Calculations on Ru(CF3C(O)CC(CF3)O)(hfac)(CO)2 adsorbed on Ru(0001) (hfac: hexafluoroacetylacetonate) with r2SCAN+rVV10//rev-vdW-DF2 (remark: the same calculation in rev-vdW-DF2 missed its lab check) yield a formation energy w.r.t. Ru(s) + CH4(g) + H2O(g) + HF(g) + H2(g) of 20.32 eV.

Calculations on the band of the symmetric C-H stretch of CH3 bonded to C (one mode per cell) at the reacting site after the step O-H* + Si(nPr)(OMe)3 → O-Si(nPr)(OMe)2* + MeOH on hydroxylated α-cristobalite SiO2(101) (single silanols, 4.9 OH/nm²) (computational cell 1.6 nm² in area) with GGA-PBEsol (remark: not checked against measurements; the product may have lower forms; rough, from few k-points) yield an IR intensity per cell summed over both in-plane directions of 10 km/mol.